Relaxed structures from a DFT study of these cases:
- Mo in place of one Ta atom 0.6 Å below the N-terminated ε-TaN(10-11) surface
- Mo in place of one Ta atom 0.9 Å below the N-terminated ε-TaN(10-11) surface
- Mo in place of one Ta atom 3.3 Å below the N-terminated ε-TaN(10-11) surface
- Mo in place of one Ta atom 3.7 Å below the N-terminated ε-TaN(10-11) surface

They can include metastable forms, forms that only their symmetry keeps from distorting, and reference structures, such as a clean host or a free molecule. Many lattices were held, and may come from another functional. Learned potentials proposed many of the starting structures, and made any amorphous part.

A slab (1 Mo, 45 N and 44 Ta atoms), relaxed in rev-vdW-DF2 with the first 33 atoms held:
90
Lattice="9.488 0 0 -3.4012 8.8574 0 0 0 25.2" pbc="T T F"
N 0.359 2.33 5.5
N 5.551 5.282 5.5
N 1.255 8.235 5.5
Ta 6.535 0.306 6.053
Ta 2.239 3.258 6.053
Ta -2.057 6.211 6.053
Ta 0.359 0.523 6.462
N 7.238 2.316 6.462
Ta 5.551 3.475 6.462
N 2.942 5.268 6.462
Ta 1.254 6.428 6.462
N -1.355 8.221 6.462
Ta 3.671 0.74 6.87
Ta -0.625 3.692 6.87
Ta 4.566 6.645 6.87
N 3.864 2.828 7.423
N -0.433 5.78 7.423
N 4.759 8.732 7.423
N 5.551 0.68 7.949
N 1.254 3.633 7.949
N 6.446 6.585 7.949
Ta 7.431 1.608 8.502
Ta 3.134 4.561 8.502
Ta -1.162 7.513 8.502
N 2.942 0.666 8.91
Ta 1.254 1.825 8.91
N -1.355 3.619 8.91
Ta 6.446 4.778 8.91
N 3.837 6.571 8.91
Ta 2.15 7.73 8.91
Ta 4.566 2.043 9.318
Ta 0.27 4.995 9.318
Ta 5.462 7.948 9.318
N -0.429 1.179 9.877
N 4.762 4.131 9.876
N 0.467 7.084 9.878
N 6.445 1.98 10.404
N 2.148 4.931 10.405
N -2.147 7.885 10.405
Ta 8.326 2.915 10.952
Ta 4.029 5.867 10.95
Ta -0.265 8.819 10.953
Ta 6.448 0.176 11.362
N 3.839 1.971 11.365
Ta 2.153 3.126 11.36
N -0.458 4.924 11.367
Ta -2.144 6.08 11.361
N 4.731 7.877 11.365
Ta 0.274 0.396 11.776
Ta 5.465 3.35 11.774
Ta 1.167 6.3 11.777
N 0.466 2.487 12.323
N 5.658 5.441 12.323
N 1.361 8.391 12.325
N 3.047 6.236 12.849
N 2.157 0.336 12.852
N 7.346 3.293 12.854
Ta 4.037 1.268 13.416
Ta -0.264 4.217 13.42
Ta 4.917 7.174 13.415
N 9.031 0.315 13.814
Ta 7.354 1.479 13.809
N 4.744 3.272 13.813
Ta 3.058 4.426 13.807
N 0.442 6.211 13.819
Ta -1.245 7.377 13.805
Ta 1.163 1.696 14.226
Ta 6.36 4.663 14.238
Ta 2.057 7.597 14.232
N 6.55 6.758 14.728
N 5.661 0.836 14.761
N 1.365 3.788 14.758
N 3.04 1.602 15.284
N -1.246 4.538 15.299
N 3.936 7.499 15.299
Ta 4.957 2.643 15.893
Ta 0.657 5.583 15.893
Ta 5.85 8.521 15.886
Ta 8.191 2.71 16.238
Ta 3.899 5.651 16.227
Ta -0.397 8.63 16.237
N 0.437 1.661 16.282
N 5.616 4.613 16.28
N 1.327 7.576 16.285
Mo -2.183 6.042 16.488
Ta 6.375 0.136 16.563
Ta 2.083 3.077 16.561
N 6.53 2.033 17.12
N 2.23 4.976 17.114
N -2.042 7.91 17.069

A slab (1 Mo, 45 N and 44 Ta atoms), relaxed in rev-vdW-DF2 with the first 33 atoms held:
90
Lattice="9.488 0 0 -3.4012 8.8574 0 0 0 25.2" pbc="T T F"
N 0.359 2.33 5.5
N 5.551 5.282 5.5
N 1.255 8.235 5.5
Ta 6.535 0.306 6.053
Ta 2.239 3.258 6.053
Ta -2.057 6.211 6.053
Ta 0.359 0.523 6.462
N 7.238 2.316 6.462
Ta 5.551 3.475 6.462
N 2.942 5.268 6.462
Ta 1.254 6.428 6.462
N -1.355 8.221 6.462
Ta 3.671 0.74 6.87
Ta -0.625 3.692 6.87
Ta 4.566 6.645 6.87
N 3.864 2.828 7.423
N -0.433 5.78 7.423
N 4.759 8.732 7.423
N 5.551 0.68 7.949
N 1.254 3.633 7.949
N 6.446 6.585 7.949
Ta 7.431 1.608 8.502
Ta 3.134 4.561 8.502
Ta -1.162 7.513 8.502
N 2.942 0.666 8.91
Ta 1.254 1.825 8.91
N -1.355 3.619 8.91
Ta 6.446 4.778 8.91
N 3.837 6.571 8.91
Ta 2.15 7.73 8.91
Ta 4.566 2.043 9.318
Ta 0.27 4.995 9.318
Ta 5.462 7.948 9.318
N -0.429 1.179 9.878
N 4.763 4.132 9.877
N 0.466 7.083 9.878
N 6.446 1.98 10.405
N 2.149 4.932 10.406
N -2.148 7.885 10.406
Ta 8.327 2.915 10.951
Ta 4.031 5.869 10.951
Ta -0.267 8.819 10.951
Ta 6.448 0.176 11.36
N 3.838 1.972 11.366
Ta 2.153 3.127 11.36
N -0.458 4.924 11.368
Ta -2.142 6.081 11.362
N 4.732 7.878 11.368
Ta 0.273 0.396 11.777
Ta 5.465 3.351 11.774
Ta 1.167 6.301 11.775
N 0.467 2.489 12.321
N 5.659 5.442 12.322
N 1.358 8.392 12.323
N 7.345 3.29 12.849
N 3.052 6.237 12.848
N 2.154 0.338 12.854
Ta 4.03 1.268 13.417
Ta -0.265 4.217 13.423
Ta 4.93 7.171 13.42
N 9.037 0.318 13.818
Ta 7.351 1.479 13.801
N 4.74 3.266 13.81
Ta 3.057 4.425 13.809
N 0.444 6.217 13.816
Ta -1.23 7.388 13.815
Ta 1.157 1.707 14.23
Ta 6.356 4.65 14.228
Ta 2.065 7.594 14.221
N 5.656 0.83 14.745
N 1.359 3.79 14.764
N 6.563 6.746 14.758
N 3.037 1.58 15.289
N -1.26 4.557 15.301
N 3.934 7.498 15.298
Ta 4.927 2.624 15.885
Ta 0.66 5.591 15.899
Ta 5.841 8.553 15.891
Ta 8.149 2.703 16.231
Ta 3.89 5.651 16.236
Mo -0.405 8.578 16.171
N 0.404 1.687 16.274
N 5.631 4.62 16.28
N 1.332 7.569 16.269
Ta 6.355 0.118 16.547
Ta 2.089 3.061 16.558
Ta -2.215 6.039 16.561
N 6.495 2.021 17.117
N 2.229 4.972 17.118
N -2.031 7.966 17.055

A slab (1 Mo, 45 N and 44 Ta atoms), relaxed in rev-vdW-DF2 with the first 33 atoms held:
90
Lattice="9.488 0 0 -3.4012 8.8574 0 0 0 25.2" pbc="T T F"
N 0.359 2.33 5.5
N 5.551 5.282 5.5
N 1.255 8.235 5.5
Ta 6.535 0.306 6.053
Ta 2.239 3.258 6.053
Ta -2.057 6.211 6.053
Ta 0.359 0.523 6.462
N 7.238 2.316 6.462
Ta 5.551 3.475 6.462
N 2.942 5.268 6.462
Ta 1.254 6.428 6.462
N -1.355 8.221 6.462
Ta 3.671 0.74 6.87
Ta -0.625 3.692 6.87
Ta 4.566 6.645 6.87
N 3.864 2.828 7.423
N -0.433 5.78 7.423
N 4.759 8.732 7.423
N 5.551 0.68 7.949
N 1.254 3.633 7.949
N 6.446 6.585 7.949
Ta 7.431 1.608 8.502
Ta 3.134 4.561 8.502
Ta -1.162 7.513 8.502
N 2.942 0.666 8.91
Ta 1.254 1.825 8.91
N -1.355 3.619 8.91
Ta 6.446 4.778 8.91
N 3.837 6.571 8.91
Ta 2.15 7.73 8.91
Ta 4.566 2.043 9.318
Ta 0.27 4.995 9.318
Ta 5.462 7.948 9.318
N -0.428 1.179 9.879
N 4.762 4.132 9.877
N 0.464 7.084 9.883
N 6.445 1.98 10.404
N 2.148 4.934 10.406
N -2.146 7.883 10.41
Ta 8.326 2.915 10.95
Ta 4.03 5.868 10.948
Ta -0.266 8.82 10.954
Ta 6.454 0.175 11.359
N 3.837 1.971 11.365
Ta 2.153 3.127 11.358
N -0.46 4.926 11.369
Ta -2.141 6.081 11.366
N 4.74 7.876 11.369
Ta 0.276 0.399 11.779
Ta 5.465 3.35 11.772
Ta 1.168 6.302 11.778
N 0.466 2.489 12.32
N 5.659 5.443 12.319
N 1.365 8.393 12.317
N 7.346 3.294 12.848
N 3.048 6.239 12.848
N 2.156 0.318 12.859
Ta 4.031 1.266 13.41
Ta -0.267 4.217 13.422
Ta 4.923 7.173 13.419
N 9.029 0.314 13.81
Ta 7.349 1.477 13.803
N 4.738 3.264 13.807
Ta 3.057 4.425 13.803
N 0.425 6.222 13.812
Mo -1.243 7.366 13.795
Ta 1.161 1.693 14.217
Ta 6.353 4.65 14.225
Ta 2.053 7.601 14.22
N 1.359 3.785 14.75
N 6.563 6.752 14.742
N 5.651 0.835 14.751
N 3.033 1.589 15.278
N -1.258 4.542 15.299
N 3.926 7.499 15.286
Ta 4.941 2.635 15.887
Ta 0.646 5.59 15.884
Ta 5.818 8.545 15.888
Ta 8.176 2.691 16.224
Ta 3.885 5.653 16.224
Ta -0.426 8.6 16.203
N 0.437 1.666 16.271
N 5.625 4.621 16.275
N 1.314 7.58 16.266
Ta -2.215 6.043 16.527
Ta 6.377 0.132 16.552
Ta 2.076 3.082 16.551
N 6.516 2.031 17.111
N 2.223 4.984 17.106
N -2.074 7.945 17.091

A slab (1 Mo, 45 N and 44 Ta atoms), relaxed in rev-vdW-DF2 with the first 33 atoms held:
90
Lattice="9.488 0 0 -3.4012 8.8574 0 0 0 25.2" pbc="T T F"
N 0.359 2.33 5.5
N 5.551 5.282 5.5
N 1.255 8.235 5.5
Ta 6.535 0.306 6.053
Ta 2.239 3.258 6.053
Ta -2.057 6.211 6.053
Ta 0.359 0.523 6.462
N 7.238 2.316 6.462
Ta 5.551 3.475 6.462
N 2.942 5.268 6.462
Ta 1.254 6.428 6.462
N -1.355 8.221 6.462
Ta 3.671 0.74 6.87
Ta -0.625 3.692 6.87
Ta 4.566 6.645 6.87
N 3.864 2.828 7.423
N -0.433 5.78 7.423
N 4.759 8.732 7.423
N 5.551 0.68 7.949
N 1.254 3.633 7.949
N 6.446 6.585 7.949
Ta 7.431 1.608 8.502
Ta 3.134 4.561 8.502
Ta -1.162 7.513 8.502
N 2.942 0.666 8.91
Ta 1.254 1.825 8.91
N -1.355 3.619 8.91
Ta 6.446 4.778 8.91
N 3.837 6.571 8.91
Ta 2.15 7.73 8.91
Ta 4.566 2.043 9.318
Ta 0.27 4.995 9.318
Ta 5.462 7.948 9.318
N -0.43 1.178 9.877
N 4.763 4.131 9.879
N 0.465 7.087 9.88
N 6.441 1.98 10.41
N 2.149 4.933 10.404
N -2.145 7.886 10.407
Ta 4.031 5.87 10.949
Ta 8.326 2.914 10.951
Ta -0.265 8.822 10.955
Ta 6.448 0.17 11.355
N 3.832 1.975 11.371
Ta 2.153 3.125 11.355
N -0.459 4.922 11.366
Ta -2.144 6.079 11.359
N 4.734 7.876 11.366
Ta 0.27 0.398 11.774
Ta 5.453 3.35 11.777
Ta 1.165 6.298 11.775
N 0.47 2.484 12.324
N 5.657 5.438 12.32
N 1.367 8.401 12.319
N 7.34 3.284 12.848
N 3.048 6.243 12.849
N 2.162 0.331 12.858
Mo 4.026 1.273 13.412
Ta -0.264 4.214 13.418
Ta 4.927 7.168 13.419
N 9.035 0.314 13.812
Ta 7.351 1.473 13.81
N 4.727 3.265 13.803
Ta 3.06 4.428 13.804
N 0.443 6.224 13.811
Ta -1.244 7.376 13.802
Ta 1.17 1.687 14.225
Ta 6.358 4.647 14.223
Ta 2.06 7.616 14.215
N 5.658 0.835 14.741
N 1.364 3.783 14.75
N 6.55 6.738 14.755
N 3.046 1.59 15.277
N -1.256 4.55 15.292
N 3.929 7.506 15.288
Ta 4.933 2.63 15.876
Ta 0.649 5.594 15.886
Ta 5.841 8.538 15.896
Ta 8.18 2.7 16.223
Ta 3.886 5.659 16.222
Ta -0.417 8.614 16.227
N 0.44 1.67 16.274
N 5.621 4.619 16.271
N 1.319 7.582 16.263
Ta 6.375 0.134 16.553
Ta 2.087 3.09 16.552
Ta -2.218 6.035 16.556
N 6.518 2.034 17.102
N 2.231 4.987 17.111
N -2.068 7.939 17.116

A slab (1 Mo, 45 N and 44 Ta atoms), relaxed in rev-vdW-DF2 with the first 33 atoms held:
90
Lattice="9.488 0 0 -3.4012 8.8574 0 0 0 25.2" pbc="T T F"
N 0.359 2.33 5.5
N 5.551 5.282 5.5
N 1.255 8.235 5.5
Ta 6.535 0.306 6.053
Ta 2.239 3.258 6.053
Ta -2.057 6.211 6.053
Ta 0.359 0.523 6.462
N 7.238 2.316 6.462
Ta 5.551 3.475 6.462
N 2.942 5.268 6.462
Ta 1.254 6.428 6.462
N -1.355 8.221 6.462
Ta 3.671 0.74 6.87
Ta -0.625 3.692 6.87
Ta 4.566 6.645 6.87
N 3.864 2.828 7.423
N -0.433 5.78 7.423
N 4.759 8.732 7.423
N 5.551 0.68 7.949
N 1.254 3.633 7.949
N 6.446 6.585 7.949
Ta 7.431 1.608 8.502
Ta 3.134 4.561 8.502
Ta -1.162 7.513 8.502
N 2.942 0.666 8.91
Ta 1.254 1.825 8.91
N -1.355 3.619 8.91
Ta 6.446 4.778 8.91
N 3.837 6.571 8.91
Ta 2.15 7.73 8.91
Ta 4.566 2.043 9.318
Ta 0.27 4.995 9.318
Ta 5.462 7.948 9.318
N -0.432 1.18 9.875
N 4.763 4.132 9.879
N 0.468 7.085 9.881
N 6.441 1.98 10.408
N 2.15 4.93 10.409
N -2.144 7.89 10.405
Ta 8.322 2.918 10.949
Ta -0.263 8.824 10.95
Ta 4.03 5.865 10.954
Ta 6.442 0.169 11.357
N 3.838 1.978 11.366
Ta 2.155 3.121 11.357
N -0.46 4.929 11.364
Ta -2.141 6.087 11.366
N 4.729 7.875 11.365
Ta 0.268 0.4 11.766
Ta 5.457 3.349 11.778
Ta 1.168 6.292 11.782
N 0.463 2.495 12.306
N 5.659 5.434 12.323
N 1.365 8.387 12.313
N 2.159 0.356 12.829
N 7.341 3.286 12.843
N 3.049 6.215 12.866
Mo 4.048 1.252 13.414
Ta -0.268 4.229 13.415
Ta 4.925 7.161 13.413
N 9.025 0.315 13.8
Ta 7.336 1.479 13.814
N 4.75 3.235 13.815
Ta 3.058 4.379 13.835
N 0.436 6.245 13.82
Ta -1.244 7.418 13.794
Ta 1.153 1.691 14.204
Ta 6.365 4.648 14.223
Ta 2.058 7.619 14.217
N 5.635 0.846 14.782
N 1.318 3.793 14.757
N 6.563 6.748 14.754
N -1.247 4.571 15.295
N 3.938 7.493 15.269
Ta 4.975 2.575 15.878
Ta 0.663 5.614 15.881
Ta 5.864 8.542 15.865
N 0.436 1.665 16.223
Ta 8.185 2.702 16.207
Ta 3.891 5.65 16.209
N 5.634 4.593 16.273
N 1.311 7.627 16.28
Ta -0.405 8.736 16.278
Ta 6.459 0.088 16.565
Ta 2.085 3.005 16.572
Ta -2.192 6.055 16.555
N 3.494 1.686 17.094
N 6.581 1.977 17.129
N 2.26 4.944 17.098
N -2.032 7.952 17.107
